Simulation summary

| Compound | Space group | System | Theory | Result |
|---|---|---|---|---|
| ordered AgSn0.5Ge0.5SiP3 | P1 | P1 ordering, 71% unlike pairs | r²SCAN | a-axis length 6.739 Å; b-axis length 6.758 Å; unit-cell edge length c 6.837 Å; density 4.277 g/cc; mean NN distance 2.303 Å |
| IrKSe2 | P-3m1 | with the lattice vectors of KIrS2 | HSE | mean NN distance 2.610 Å; average distance from the Se site to its 3 nearest neighbors 2.457 Å |